r²SCAN predicts that a neutral N vacancy (next to 1 Ga and 3 In) in InGaAlN3 (space group P6_3mc) (48-site supercell, all Δμ = 0 relative to the elemental phases) has a defect formation enthalpy ΔH_f of 1.72 eV.
r²SCAN+D3(BJ) gives a neutral Se vacancy (site 1 of 2) in TiSn3S4Se4 (space group C2) (24-site supercell, all Δμ = 0 relative to the elemental phases) a defect formation enthalpy ΔH_f of 1.33 eV.
HSE gives a neutral Yb-on-Ir antisite in YbIr2 (space group Fd-3m) (24-atom cell, Ir-rich) (remark: doubtful: it includes the strain energy of another functional's geometry) a defect formation enthalpy ΔH_f of 2.85 eV.
GGA-PBEsol predicts that a neutral Ge vacancy in Ti5Ge2Sb (space group I4/mcm) (32-atom cell, from the pure elements) (remark: doubtful: it relaxed to a cell whose proportions differ from the given one's by over 8%) has a defect formation enthalpy ΔH_f of 3.42 eV.
HSE gives neutral Sb on the In site (next to 2 P and 2 Sb) in In5AlP4Sb2 (space group Pmm2) (24-site supercell, all Δμ = 0 relative to the elemental phases) (remark: doubtful: it includes the strain energy of another functional's geometry) a defect formation enthalpy ΔH_f of 1.83 eV.
HSE gives the neutral N interstitial in TaWCr2 (space group P4/mmm) (32-site supercell, all Δμ = 0 relative to the elemental phases) (remark: doubtful: it includes the strain energy of another functional's geometry) a defect formation enthalpy ΔH_f of -1.28 eV.
optB88-vdW gives a neutral Zr-on-Cu antisite in Zr3PdCu2Al3 (space group P31m) (27-atom cell, from the pure elements) (remark: doubtful: it includes the strain energy of another functional's geometry) a defect formation enthalpy ΔH_f of 2.52 eV.
rev-vdW-DF2 gives a neutral Si vacancy (site 3 of 4) in W3MoSi8 (space group P4/mmm) (48-atom cell, from the pure elements) (remark: doubtful: it includes the strain energy of another functional's geometry) a defect formation enthalpy ΔH_f of 2.19 eV.
GGA-PBEsol predicts that a neutral N vacancy (site 1 of 2) in La3Si2N3O4 (space group I-4m2) (48-site supercell, all Δμ = 0 relative to the elemental phases) has a defect formation enthalpy ΔH_f of 2.90 eV.
GGA-PBEsol gives the neutral N interstitial in Sc8C3Se3O (space group R-3m) (30-site supercell, all Δμ = 0 relative to the elemental phases) a defect formation enthalpy ΔH_f of -3.21 eV.
GGA-PBEsol predicts that a neutral vanadium vacancy (site 1 of 2) in V3W5 (space group P4/mmm) (in the vanadium-rich limit, using a cell of 32 atoms) has a defect formation enthalpy ΔH_f of 4.28 eV.
optB88-vdW gives a neutral Ti vacancy (site 2 of 3) in ZrTi5C6 (space group C2/m) (36-site supercell, all Δμ = 0 relative to the elemental phases) (remark: doubtful: it includes the strain energy of another functional's geometry) a defect formation enthalpy ΔH_f of 8.51 eV.
HSE predicts that a neutral O vacancy in RbLaMo2O8 (space group P4/nnc) (24-atom cell, from the pure elements) has a defect formation enthalpy ΔH_f of 4.83 eV.
r²SCAN predicts that neutral Ge on the Ta site in YTaGe (space group I4/mmm) (30-site supercell, all Δμ = 0 relative to the elemental phases) has a defect formation enthalpy ΔH_f of 0.17 eV.
SOGGA predicts that a neutral Te vacancy (3-fold site) in Ga5As3Te3 (space group Pmm2) (66-site supercell, all Δμ = 0 relative to the elemental phases) (remark: doubtful: it includes the strain energy of another functional's geometry) has a defect formation enthalpy ΔH_f of 2.24 eV.
r²SCAN gives a neutral Ga vacancy (site 6 of 6) in ordered Ga0.75Al0.25P (space group P3m1) (48-site supercell, all Δμ = 0 relative to the elemental phases) a defect formation enthalpy ΔH_f of 4.89 eV.